A surface O atom (bonded to 2 Si, and to Ru of the adsorbate; 2.1 Å below the adsorbate-free surface's top heavy atom) beside the adsorbed product of the step O-Ru(C5H5)* + H2 → O-RuH* + CpH (earlier: RuCp2 binds at O-H and loses Cp as CpH) on α-cristobalite SiO2(101) with 4.9 single silanols per nm² (coverage 0.61 per nm²) was studied in r²SCAN ΔSCF on r²SCAN+rVV10 geometries (remark: its lab check passed, but had no case like this; the product may have lower forms), where its core-level O 1s binding energy (from the vacuum level of the adsorbate-free surface, calibrated to one measured line) equals 537.89 eV, its core-level O 1s binding-energy shift (relative to the substrate's own line) equals -0.09 eV, its initial-state part of the O 1s shift (relative to the substrate's own line) equals 0.24 eV and its final-state (screening) part of the O 1s shift (relative to the substrate's own line) equals -0.33 eV.